YRhPd4 (Cmmm, #65) | DFT (r2SCAN) | bare conduction-electron plasma energy Ep: 4.98 eV | smallest principal Drude plasma energy ħω_p: 3.99 eV | lowest plasmon energy ħω_pl: 8.51 eV | plasmonic figure of merit −ε′/ε″ at 633 nm: 0.49 | solar absorptivity of the opaque material: 33 % | fraction of daylight transmitted by a 10-nm-thick film: 23 %
Ca3Ag2Al4 (C2/m, #12) | DFT (r2SCAN) | bare conduction-electron plasma energy Ep: 3.62 eV | smallest principal Drude plasma energy ħω_p: 2.82 eV | lowest plasmon energy ħω_pl: 11.93 eV | plasmonic figure of merit −ε′/ε″ at 633 nm: 0.66 | solar absorptivity of the opaque material: 38 % | fraction of daylight transmitted by a 10-nm-thick film: 28 %